Simulation summary

Formula & System & Theory & Remark & Shortest bond length N-Si [Å] & Longest bond length N-Si [Å] & Bond length N-Ga (to the adsorbate) [Å] \\
\hline
β-Si$_3$N$_4$ (0001) surface without adsorbates & surface N atom (bonded to 2 Si, and to Ga of the adsorbate; 0.2 Å below the adsorbate-free surface's top heavy atom) beside intact adsorbed GaEt3, adsorbate coverage of 0.67 per nm² & r2SCAN+rVV10 & the surface is metastable, as it has a lower form; partly dissociated, with a bond stretched by over 18%; at best metastable, as a reacted form is lower & 1.66 & 1.75 & 1.93 \\